Computed values

| crystal | space group | functional | density [g/cm³] | energy above competing phases [meV/atom] |
|---|---|---|---|---|
| Pr2Zr3O8Br2 | Pbcn | DFT-r2SCAN | 5.49 | 100 |